Calculated properties

DFT-PBEsol predicts that rutile-type RuO2 (+1% biaxial strain in the (001) plane) (remark: doubtful) has an electron-phonon resistivity at 300 K of 52 μΩ·cm. Experimentally, unstrained RuO2 (rutile, P42/mnm) has a resistivity of 35 μΩ cm (300 K).
DFT (r2SCAN) gives fcc Ti (+1.6% biaxial strain in the (111) plane, other dimensions held) an electron-phonon resistivity at 300 K of 45 μΩ·cm. As measured, unstrained Ti (P63/mmc) has a resistivity of 43 μΩ cm (295 K, bulk pure metal).